Computed values

monoclinic CoFe7(1 1 2) (C2/m, no. 12), top layer CoFe7, then CoFe7 | DFT-r2SCAN | tensile surface stress averaged over directions 2.0 N/m
monoclinic TaTi5O12(1 1 0) (C2/m, no. 12), top layer O, then O and 2 Ti | DFT-r2SCAN | tensile surface stress averaged over directions -1.0 N/m
monoclinic VSrN2(1 1 0) (P21/c, no. 14), top layer half a plane of V2N4, then SrV | DFT-r2SCAN | tensile surface stress averaged over directions 0.0 N/m
monoclinic AlGd2Ge2(0 0 1) (C2/c, no. 15), top layer half a plane of Al, then Gd | DFT-r2SCAN | tensile surface stress averaged over directions 1.3 N/m
tetragonal InMg2CuS4(1 0 1) (I-42m, no. 121), top layer half a plane of Cu, then S | DFT-r2SCAN | tensile surface stress averaged over directions -0.2 N/m
trigonal Mg2BaSb2(0001) (P-3m1, no. 164), top layer Mg, then Sb | r2SCAN+rVV10 | tensile surface stress averaged over directions 0.4 N/m
monoclinic C6H8ClCuN2(1 0 0) (C2/c, no. 15), top layer H2Cl, then 2 C | r2SCAN+rVV10 | tensile surface stress averaged over directions 0.4 N/m
tetragonal InPt2Ce2(2 0 1) (P4/mbm, no. 127), top layer half a plane of In, then Ce | DFT-r2SCAN | tensile surface stress averaged over directions 0.8 N/m
monoclinic Nb12O29(0 0 1), top layer 2 O, then O, 2 O and 3 Nb | DFT-r2SCAN | tensile surface stress averaged over directions 2.7 N/m
monoclinic Zr2Hf2C3(2 0 -1) (C2/m, no. 12), top layer Hf, then C | DFT-r2SCAN | tensile surface stress averaged over directions -0.3 N/m
L12 SnPt3(1 0 0) (Pm-3m, no. 221), top layer half a plane of PtSn, then 2 Pt | DFT-r2SCAN | tensile surface stress averaged over directions 1.5 N/m
rhombohedral Tb(HCO2)3(11-20) (R3m, no. 160), top layer O, then H, C and O | DFT-r2SCAN (remark: 4f levels left out) | tensile surface stress averaged over directions 0.4 N/m
Zr4BN2 (Cmcm), (001) surface, ending in half a plane of ZrB over Zr | DFT-r2SCAN | tensile surface stress averaged over directions 1.4 N/m
monoclinic CuNa2F4(0 1 0) (P21/c, no. 14), top layer F, then Na | DFT-r2SCAN | tensile surface stress averaged over directions -0.2 N/m
tetragonal Bi2Ni2ZrMg(1 0 1) (I-42d, no. 122), top layer half a plane of Ni, then MgBi | DFT-r2SCAN | tensile surface stress averaged over directions 1.0 N/m
monoclinic BiBaO3(0 0 1) (C2/m, no. 12), top layer half a plane of Bi, then 2 O | DFT-r2SCAN | tensile surface stress averaged over directions 0.6 N/m
rhombohedral Ni4Co(10-11) (R-3m, no. 166), top layer half a plane of Co, then Ni | DFT-r2SCAN | tensile surface stress averaged over directions 1.9 N/m
triclinic CuS2C2N2(1 0 0) (P-1, no. 2), top layer S, then C | r2SCAN+rVV10 | tensile surface stress averaged over directions 0.1 N/m
AuBe5-type Ni5Hf(1 0 0), top layer half a plane of Ni, then 2 Ni | DFT-r2SCAN | tensile surface stress averaged over directions 1.5 N/m
orthorhombic AlYGe(1 3 0) (Cmcm, no. 63), top layer Ge, then Y | DFT-r2SCAN | tensile surface stress averaged over directions 1.6 N/m
monoclinic Mn2LiO4(1 1 0) (C2/m, no. 12), top layer half a plane of Mn, then Li | r2SCAN+U | tensile surface stress averaged over directions 0.9 N/m
orthorhombic GaCuRhCa2(0 1 0) (Imm2, no. 44), top layer Ca, then RhCuGa | DFT-r2SCAN | tensile surface stress averaged over directions 1.4 N/m
tetragonal SnPt4Ni3(1 1 4) (I4/mmm, no. 139), top layer SnPt4Ni3, then SnPt4Ni3 | DFT-r2SCAN | tensile surface stress averaged over directions 3.0 N/m
orthorhombic InPtSr(0 0 1) (Pnma, no. 62), top layer In, then Pt | DFT-r2SCAN | tensile surface stress averaged over directions 0.4 N/m